Computed values

formula; space group; system; functional; remark; surface energy σ [J m-2]; lab value
ferroelectric orthorhombic HfO2 (100) surface; -; 10.4 Å film; PBEsol; doubtful: a label or description may not fit the structure that was computed; 1.60; -
ZrTiSi2 (010) surface; Pmn21, orthorhombic; 6.8 Å film; PBEsol; doubtful: it includes the strain energy of another functional's geometry; 2.59; -
keatite (SiO2); -; (001)-oriented surface, 4.6 Å film; Vashishta (force field); -; 0.21; SiO2 (phase not stated): mean surface energy 0.287 J/m²
HfTaSi (010) surface; Ima2, orthorhombic; 12.6 Å film; SevenNet-l3i5 (machine-learned potential); -; 2.36; -
CuPt-ordered Ga2PAs (11-20) surface; -; 7.8 Å film; PBE+D3(BJ); -; 0.88; -
rutile VO2 (100) surface; -; 4.5 Å film; PBEsol; -; 0.83; -
Pt2In3Al (010) surface; Cmmm, orthorhombic; 18.8 Å film; LDA; doubtful: it includes the strain energy of another functional's geometry; 1.46; -
rocksalt TaC (110) surface; -; 11.0 Å film; r2SCAN; doubtful: it includes the strain energy of another functional's geometry; 3.40; TaC (phase not stated): mean surface energy 1.29 J/m² (1373 K)
AuCuSn2; P-6m2; (11-20) surface, 8.5 Å film; PET-OMat-S (machine-learned potential); -; 0.67; -
tetragonal AgGaS2 (110) surface; -; 4.1 Å film; PW91; doubtful: it includes the strain energy of another functional's geometry; 0.29; -
ZnSnN2 (11-20) surface; R3m, rhombohedral; 10.2 Å film; PBEsol; doubtful: it includes the strain energy of another functional's geometry; 1.43; -
Ge2SiN4 (010) surface; P21/m, monoclinic; 4.6 Å film; PBE; doubtful: it includes the strain energy of another functional's geometry; 2.26; -
L11 NiCu (10-10) surface; -; 5.7 Å film; PET-OMat-S (machine-learned potential); -; 2.08; -
Al2Pd3; I4/mmm; (110) surface, 6.5 Å film; PBE; -; 1.29; -
Ta2N; P-3m1; (10-10) surface, 8.1 Å film; PBE; -; 2.98; -
orthorhombic InS (001) surface; Pnnm, orthorhombic; 5.9 Å film; MACE-MPA-0+D3(BJ) (machine-learned potential); -; 0.77; -
pilsenite (Bi4Te3); R-3m, rhombohedral; (11-20)-oriented surface, 6.7 Å film; SevenNet-l3i5 (machine-learned potential); -; 0.29; -
CdSnSb2 (11-20) surface; P3m1, trigonal; 4.6 Å film; PBEsol; -; 0.33; -
ZnTe (110) surface; -; 4.4 Å film; PBEsol; doubtful: it includes the strain energy of another functional's geometry; 0.28; surface energy 0.56 J/m² ((110) face, fracture energy, fracture experiments)
Cu3Sn; P63/mmc; (0001) surface, 8.6 Å film; PBEsol; doubtful: it includes the strain energy of another functional's geometry; 1.19; -
zincblende CdO (110) surface; -; 5.5 Å film; PET-OMAD-S (machine-learned potential); -; 0.86; CdO (Fm-3m): mean surface energy 0.5 J/m² (rough surface enthalpy from heat of dissolution of powder, heat of solution calorimetry)
Ni (110) surface; -; 8.7 Å film; PBE; -; 2.29; Ni (Fm-3m): mean surface energy 2.28 J/m² (solid-vapor surface)
delta′-Ti2N (100) surface; I41/amd, tetragonal; 8.2 Å film; AM05; doubtful: it includes the strain energy of another functional's geometry; 2.14; -
InGa2N3 (100) surface; Cmc21, orthorhombic; 14.9 Å film; PBEsol; -; 1.75; -
In5Sb4Bi; Imm2; (100) surface, 9.3 Å film; MACE-MPA-0 (machine-learned potential); -; 0.36; -
Ag2LiCl2Br; P3m1; (11-20) surface, 7.7 Å film; LAK; doubtful: it includes the strain energy of another functional's geometry; 0.28; -
BaYbPBr (11-20) surface; R3m, rhombohedral; 6.7 Å film; r2SCAN; doubtful: it includes the strain energy of another functional's geometry; 0.71; -
Au3Cd2 (001) surface; C2/m, monoclinic; 9.5 Å film; PET-OMat-S (machine-learned potential); -; 0.65; -
AgCuZn2 (110) surface; P4/mmm, tetragonal; 6.4 Å film; PBE+D3; doubtful: it includes the strain energy of another functional's geometry; 1.60; -
KNaTe (001) surface; Pnma, orthorhombic; 4.7 Å film; PBE; -; 0.21; -
θ-TaN; P-6m2; (11-20) surface, 10.2 Å film; PBE; doubtful: it includes the strain energy of another functional's geometry; 3.40; -
tetragonal BaZn2As2 (101) surface; -; 3.9 Å film; AM05; -; 0.70; -